formula, space group, system, functional, result, experimental value
VTiP, Pnma, -, r2SCAN meta-GGA, calculated density 5.34 g/cm3; formation energy with respect to competing phases -149 meV per atom; cohesion energy 5.43 eV atom⁻¹; DOS at the Fermi level 0.43 per eV per atom, -
CsCa(CO3)F, P-62m, -, r2SCAN meta-GGA, calculated density 3.70 g/cm3; formation energy with respect to competing phases -28 meV per atom; cohesion energy 5.44 eV atom⁻¹, -
Al31W, Pm-3m, -, r2SCAN meta-GGA, calculated density 3.33 g/cm3; formation energy with respect to competing phases 29 meV per atom; DOS at the Fermi level 0.38 per eV per atom, -
zirconia, P-31m, no spin, r2SCAN+U+rVV10, calculated density 5.43 g/cm3, ZrO2 (phase not stated): density 6.1 g/cm³ (structural zirconia ceramic)
aluminum nitride, -, -, r2SCAN+rVV10, calculated density 3.28 g/cm3; formation energy with respect to competing phases -1654 meV per atom; cohesion energy 5.95 eV atom⁻¹, "density 3.26 g/cm³ (2H), cohesive energy 267.8 kcal/mol"
Sr2CuSn3, Fmmm, -, r2SCAN meta-GGA, calculated density 5.55 g/cm3; formation energy with respect to competing phases 11 meV per atom; cohesion energy 3.44 eV atom⁻¹; DOS at the Fermi level 0.20 per eV per atom, -
full-Heusler BiAuSr2, -, -, r2SCAN meta-GGA, calculated density 7.63 g/cm3; formation energy with respect to competing phases 38 meV per atom; cohesion energy 3.30 eV atom⁻¹, -
In8Sc7AuF48, R-3, -, r2SCAN meta-GGA, calculated density 4.06 g/cm3; formation energy with respect to competing phases 16 meV per atom; cohesion energy 4.77 eV atom⁻¹, -
InCoSc2, P4/mmm, -, r2SCAN meta-GGA, calculated density 5.73 g/cm3; formation energy with respect to competing phases -9 meV per atom; cohesion energy 4.26 eV atom⁻¹; DOS at the Fermi level 0.44 per eV per atom, -
Ti3Se2S4, P3m1, -, r2SCAN+D4, calculated density 3.88 g/cm3; formation energy with respect to competing phases 2 meV per atom; DOS at the Fermi level 0.11 per eV per atom, -
In5CuSe4S4, F-43m, -, r2SCAN meta-GGA, calculated density 5.41 g/cm3; formation energy with respect to competing phases 20 meV per atom; cohesion energy 3.37 eV atom⁻¹, -
Ta2Sr3O8, C2/c, -, r2SCAN meta-GGA, calculated density 6.29 g/cm3; formation energy with respect to competing phases 68 meV per atom; cohesion energy 6.63 eV atom⁻¹, -
Pt4Sr2Si2As, I-4m2, -, r2SCAN meta-GGA, calculated density 10.09 g/cm3; formation energy with respect to competing phases 60 meV per atom; cohesion energy 5.25 eV atom⁻¹; DOS at the Fermi level 0.33 per eV per atom, -
Ru5PbSr18Na6O36, P-3, -, r2SCAN meta-GGA, calculated density 5.31 g/cm3; formation energy with respect to competing phases 7 meV per atom; cohesion energy 5.04 eV atom⁻¹; DOS at the Fermi level 0.25 per eV per atom, -
CdMg2Te3, Cc, -, r2SCAN meta-GGA, calculated density 4.39 g/cm3; formation energy with respect to competing phases 2 meV per atom; cohesion energy 2.78 eV atom⁻¹, -
MoBi8As7S24, P1, -, HSEsol, calculated density 5.49 g/cm3; formation energy with respect to competing phases 96 meV per atom, -